Computed values

| crystal | symmetry | system | theory | remark | result |
|---|---|---|---|---|---|
| Co2Pt | I4/mmm | (110) surface, 5.6 Å film | PBEsol | - | mean distance to the nearest neighbour 2.419 Å; distance between the film's outermost nuclei 3.811 Å; shortest distance between two atoms 2.323 Å |
| Hg2 Se2 Te5 Zn5 | P1 | V_Se^{0} center (next to 1 Hg and 3 Zn), 28-atom host supercell | AM05 | doubtful: a label or description may not fit the structure that was computed | calculated widest gap near the Fermi level 0.710 eV; calculated gap between filled and empty levels 0.710 eV |
| Al5 Ni1 | P-3m1 | (11-20) slab, film thickness 7.0 Å | HSE06 | doubtful: it includes the strain energy of another functional's geometry | surface energy 1.22 J/m² |
| CrCo5Al4 | P4/mmm | (110) surface, 8.0 Å film | PBEsol | - | surface energy 2.43 J/m² |
| Cd3 S1 Se2 | Cc | P_S center, site fraction 1/6 | PET-OMat-S (machine-learned potential) | - | substitution energy 1.75 eV |
| Ca2Bi2Se5 | P-3m1 | Cd substituting for Bi, 1 in 8 | rVV10 | - | substitution energy 0.71 eV |
| Nb3 Te2 | I4/mmm | - | r2SCAN+D3(BJ) | - | lattice constant a 3.490 Å; lattice constant c 18.22 Å |
| trirutile WV2O6 | - | Ga_V center, site fraction 1/8 | r2SCAN+rVV10 | - | density of states within about 0.4 eV of the Fermi level 0.297 states/eV per atom; spin polarisation near the Fermi level 98.13 %; net spin moment of the cell 14 μB; largest spin moment on one atom 1.571 μB |
| Br2 H1 Tl1 | I4/mcm | (100) slab, film thickness 3.7 Å | TASK | - | electron affinity 2.02 eV |
| Pt4SSe5Te2 | P3m1 | As substituting for Te (site 1 of 2), 1 in 6 | MS1 | doubtful: it includes the strain energy of another functional's geometry | substitution energy 0.01 eV |
| Si7C | Pm | - | r2SCAN | - | lattice constant a 6.038 Å; lattice constant b 3.624 Å; lattice constant c 6.337 Å |
| Ir1 Mn1 Pt2 | P4/mmm | Ag_Ir center, site fraction 1/8 | mBEEF | - | density of states within about 0.4 eV of the Fermi level 0.739 states/eV per atom; spin polarisation near the Fermi level 1.50 %; net spin moment of the cell 0.702 μB; largest spin moment on one atom 3.964 μB |